Calculated properties

We ran r2SCAN+rVV10 with PBEsol's Born charges and ε∞ on La/Al co-doped SrTiO₃ perovskite (1 La replacing Sr and 1 Al replacing Ti per 4 f.u.) (lowest arrangement found, (111) film clamped to the lattice of SrRuO3, space group P1, pseudocubic axes a ≤ b ≤ c, single domain at 0 K and fixed strain) (remark: this method missed its lab check; functionals disagree on how polar it is; for one orientation of the dopants; the cell is polar, so this may be a frozen ferroelectric's response; omits the quantum motion that keeps real SrTiO3 non-polar) and found that its static relative permittivity ε_r (lowest principal value) is 75.0, its principal static dielectric constant ε_2 (ε_1 ≤ ε_2 ≤ ε_3) is 130 and its highest principal value of the static permittivity tensor is 296.